Simulation summary

Within r²SCAN+rVV10//rev-vdW-DF2, N2H4 on (CH3)3CN/Mo(321) at a precoverage of 3.0 (CH3)3CN/nm² (1.67 nm² cell) (remark: the same calculation in rev-vdW-DF2 missed its lab check on clean surfaces; the layer has a lower arrangement that the search missed; the search may have missed a lower arrangement of the layer; the clean surface's cell may differ in width) is found to have a shift in adsorption energy vs. the clean surface (positive if weaker) of 0.26 eV.
Within optB88-vdW//rev-vdW-DF2, N2O adsorbed on the MeCp-precovered Ir(111) surface (1.9 MeCp/nm²) (1.61 nm² cell) (remark: the same calculation in rev-vdW-DF2 missed its lab check on clean surfaces; the clean surface's cell may differ in width) is found to have a shift in adsorption energy vs. the clean surface (positive if weaker) of -0.32 eV.